{"compound": "breaking of the Si-N bond by F⁻(aq) in silicon nitride modeled as the cluster Si(OH)F2-NHSiH3", "system": "3 further explicit waters, etchant at 1 mol/L, associative path", "method": "LC-ωPBE-D3(BJ)/SMD//B3LYP-D4", "remark": "this method missed its lab check", "Gibbs energy of the reactant complex relative to the separated reactants (25 °C) [kJ/mol]": 17.1, "Gibbs energy of the first transition state relative to the separated reactants (Si-O forms and 2 H transfers, 25 °C) [kJ/mol]": 42.3, "Gibbs energy of the first intermediate relative to the separated reactants (adduct, 25 °C) [kJ/mol]": 20.8, "Gibbs energy of the second transition state relative to the separated reactants (2 H transfers, 25 °C) [kJ/mol]": 35.5, "Gibbs energy of the second intermediate relative to the separated reactants (adduct, 25 °C) [kJ/mol]": 5.7, "Gibbs energy of the third transition state relative to the separated reactants (Si-F forms, 25 °C) [kJ/mol]": 46.9}
{"compound": "HF2⁻-mediated Si–N bond breaking in the Si(NH2)3-N(SiH3)2 cluster model of silicon nitride in water", "system": "3 further explicit waters, etchant at 1 mol/L, associative path", "method": "ωB97M-V/C-PCM//B3LYP-D4", "remark": "this method missed its lab check", "Gibbs energy of the reactant complex relative to the separated reactants (25 °C) [kJ/mol]": 35.0, "Gibbs energy of the first transition state relative to the separated reactants (Si-F forms, 25 °C) [kJ/mol]": 54.1, "Gibbs energy of the intermediate relative to the separated reactants (adduct, 25 °C) [kJ/mol]": 3.8, "Gibbs energy of the second transition state relative to the separated reactants (Si-N breaks and H transfer, 25 °C) [kJ/mol]": 93.6, "Gibbs energy of the product complex relative to the separated reactants (25 °C) [kJ/mol]": -23.3}
{"compound": "aqueous cleavage of the Si-N bond of SiH2(NH2)-NHSiH3 (a cluster model of hydrogen-rich nitride or polysilazane) by F⁻", "system": "3 further explicit waters, etchant at 1 mol/L, associative path", "method": "r2SCAN-D4/SMD//B3LYP-D4", "remark": "this method missed its lab check", "Gibbs energy of the reactant complex relative to the separated reactants (25 °C) [kJ/mol]": 19.0, "Gibbs energy of the first transition state relative to the separated reactants (Si-F forms, 25 °C) [kJ/mol]": 42.4, "Gibbs energy of the first intermediate relative to the separated reactants (adduct, 25 °C) [kJ/mol]": 25.6, "Gibbs energy of the second transition state relative to the separated reactants (H transfer, 25 °C) [kJ/mol]": 34.3, "Gibbs energy of the second intermediate relative to the separated reactants (adduct, 25 °C) [kJ/mol]": 20.2, "Gibbs energy of the third transition state relative to the separated reactants (Si-O forms, 25 °C) [kJ/mol]": 59.1}
{"compound": "neutral Si–N bond hydrolysis in Si(CH3)3–NHSiH3 (SiCN cluster model) in water", "system": "3 further explicit waters, in pure water, direct path with no adduct", "method": "ωB97M-V/SMD//B3LYP-D4", "remark": "this method missed its lab check", "Gibbs energy of the reactant complex relative to the separated reactants (25 °C) [kJ/mol]": 19.5, "Gibbs energy of the transition state relative to the separated reactants (Si-O forms, Si-N breaks and H transfer, 25 °C) [kJ/mol]": 120.8, "Gibbs energy of the product complex relative to the separated reactants (25 °C) [kJ/mol]": -12.0}
{"compound": "the aqueous cleavage of the Si-Si bond of Si(OH)3-SiH2OH (a cluster model of silicon) by OH⁻", "system": "3 further explicit waters, etchant at 1 mol/L, associative path", "method": "DLPNO-CCSD(T)/CBS//B3LYP-D4 plus ωB97M-V/SMD solvation", "remark": "this method missed its lab check", "Gibbs energy of the reactant complex relative to the separated reactants (25 °C) [kJ/mol]": -15.8, "Gibbs energy of the first transition state relative to the separated reactants (Si-O forms, 25 °C) [kJ/mol]": 33.9, "Gibbs energy of the first intermediate relative to the separated reactants (adduct, 25 °C) [kJ/mol]": 6.2, "Gibbs energy of the second transition state relative to the separated reactants (Si-Si breaks, 25 °C) [kJ/mol]": 31.5, "Gibbs energy of the second intermediate relative to the separated reactants (with the bond broken and a new group on the center, 25 °C) [kJ/mol]": -7.1, "Gibbs energy of the third transition state relative to the separated reactants (H transfer, 25 °C) [kJ/mol]": -9.7}
{"compound": "F⁻-induced Si–O bond scission in Si(CH3)2F–OSiH3 (low-k SiCOH cluster model) in aqueous solution", "system": "3 further explicit waters, etchant at 1 mol/L, associative path", "method": "r2SCAN-D4/SMD//B3LYP-D4", "remark": "this method missed its lab check", "Gibbs energy of the reactant complex relative to the separated reactants (25 °C) [kJ/mol]": 37.3, "Gibbs energy of the first transition state relative to the separated reactants (Si-F forms, 25 °C) [kJ/mol]": 47.6, "Gibbs energy of the intermediate relative to the separated reactants (adduct, 25 °C) [kJ/mol]": 36.9, "Gibbs energy of the second transition state relative to the separated reactants (Si-O breaks, 25 °C) [kJ/mol]": 64.9, "Gibbs energy of the product complex relative to the separated reactants (25 °C) [kJ/mol]": 47.1}
{"compound": "NH2O⁻-mediated Si–N bond breaking in the SiF3-NHSiH3 cluster model of silicon nitride in water", "system": "3 further explicit waters, etchant at 1 mol/L, associative path", "method": "ωB97M-V/C-PCM//B3LYP-D4", "remark": "this method missed its lab check", "Gibbs energy of the reactant complex relative to the separated reactants (25 °C) [kJ/mol]": -6.9, "Gibbs energy of the first transition state relative to the separated reactants (Si-N forms and H transfer, 25 °C) [kJ/mol]": 5.5, "Gibbs energy of the first intermediate relative to the separated reactants (adduct, 25 °C) [kJ/mol]": -42.5, "Gibbs energy of the second transition state relative to the separated reactants (Si-O forms and Si-N breaks, 25 °C) [kJ/mol]": -23.9, "Gibbs energy of the second intermediate relative to the separated reactants (adduct, 25 °C) [kJ/mol]": -76.6, "Gibbs energy of the third transition state relative to the separated reactants (Si-O forms, 25 °C) [kJ/mol]": -43.7}
{"compound": "aqueous oxidation of the Si-H bond of Si(NH2)3-H (a cluster model of hydrogen-rich nitride or polysilazane) by HO2⁻", "system": "3 further explicit waters, etchant at 1 mol/L, multistep oxidation", "method": "DLPNO-CCSD(T)/CBS//B3LYP-D4 plus ωB97M-V/SMD solvation", "remark": "this method missed its lab check", "Gibbs energy of the reactant complex relative to the separated reactants (25 °C) [kJ/mol]": 18.0, "Gibbs energy of the first transition state relative to the separated reactants (Si-O forms, 25 °C) [kJ/mol]": 41.8, "Gibbs energy of the intermediate relative to the separated reactants (adduct, 25 °C) [kJ/mol]": 19.8, "Gibbs energy of the second transition state relative to the separated reactants (H-O forms, Si-H breaks, O-O breaks and H transfer, 25 °C) [kJ/mol]": 50.0, "Gibbs energy of the product complex relative to the separated reactants (25 °C) [kJ/mol]": -447.4}